First-principles data

| crystal | space group | system | functional | remark | WF [eV] |
|---|---|---|---|---|---|
| MoCoNi2 | Cmcm | (001) surface, 6.2 Å film | DFT-HSE06 | - | 5.0 |
| Ca₂Pd₂In₃ | - | (110)-cut slab, roughly 8 angstroms thick, using the ordered phase's crystallographic axes, outermost calcium atoms replaced by barium | DFT (LDA) | - | 2.6 |
| Sc6O5 | C2/m | (010) surface, 9.4 Å film | mTASK | - | 2.2 |
| YNbAsO | P4/nmm | (100) surface, 5.9 Å film | DFT-HSE06 | - | 3.6 |
| (010) Sc₃GeTe₂ surface | C2/c | thickness t = 6.0 Å | DFT-HSE06 | - | 3.6 |
| Mg2PtPd3 | Cmmm | (010) surface, 6.1 Å film | r2SCAN+SOC | - | 4.4 |
| RuIr | P-6m2 | (11-20) surface, 6.8 Å film | GAM | - | 4.5 |
| (0001) Ag₄CuS₂ surface | R3̄m | thickness t = 14.2 Å | DFT-PBEsol | - | 4.6 |
| (100) Zr₃TiN₄ surface | I4/mmm | thickness t = 9.0 Å | DFT-HSE06 | - | 1.9 |
| (001) NbSn₂ surface | I4/mmm | thickness t = 18.5 Å | DFT-HSE06 | - | 3.8 |
| (010) Ir₂Rh₃ surface | P2₁/m | thickness t = 3.8 Å | DFT-PBEsol | - | 5.5 |
| (101̄0) SrCa₂MgAu₄ surface | R3̄m | thickness t = 5.7 Å | DFT-PBEsol | - | 3.1 |
| MgZrSb | P4/nmm | (001) surface, 14.7 Å film | DFT-r2SCAN | - | 3.8 |
| Mo₂BC (molybdenum borocarbide) | Cmcm | (001) surface plane, thickness t = 9.1 Å | DFT-HSE06 | - | 4.4 |
| (112̄0) Pt₂SnBi surface | P6̄m2 | thickness t = 4.2 Å | DFT-PBEsol | doubtful | 4.1 |
| Nb4Au | C2/m | (100) surface, 13.4 Å film | DFT (LDA) | - | 3.9 |
| (101̄1) TaNiSi surface | R3̄m | thickness t = 13.2 Å | HSEsol | - | 4.9 |
| (101) W₃RuIr₂ surface | P4/mmm | thickness t = 10.7 Å | HISS | - | 4.6 |
| (311) L12 TiIr₃ surface | - | thickness t = 3.5 Å | r2SCAN+SOC | - | 4.6 |
| (101̄0) ScCuGe surface | P6̄2m | thickness t = 22.3 Å | vdW-DF | - | 2.8 |
| Ti2SbTe2 | R-3m | sheet, 3 layers | HSE06+D3(BJ) | - | 4.7 |
| (100) antiperovskite Cr₃NAs surface | - | thickness t = 7.9 Å | DFT-r2SCAN | doubtful: the cells may be in different spin or electronic states, so their differences needn't come from the stated change | 3.3 |
| (101) SrCo₂N₂ surface | I4/mcm | thickness t = 12.1 Å | DFT-PBEsol | - | 3.8 |
| KOsOBr₄ | C2/m | two-dimensional (2D) nanosheet, 1L nanosheet | r2SCAN+D3(BJ) | - | 6.6 |